Compound, Case, Functional, Remark, Log10 of the reaction probability per collision (250 °C)
bare Mo(110), "reaction Mo(NMe2)4 → C8H23MoN4* + H* (by C-H scission; Mo(NMe2)4 = tetrakis(dimethylamido)molybdenum) at a full inhibitor layer of bis(dimethylamino)dimethylsilane (bound by SiMe2(NMe2)2 → SiC6H17N2* + ½ H2; 2.0 per nm²), 1.54 nm² cell, gas at 10 Pa", transition-state theory on rev-vdW-DF2//r2SCAN+rVV10, "not checked against measurements; the inhibitors move aside, over an unknown barrier; with estimated vibrations", -20.7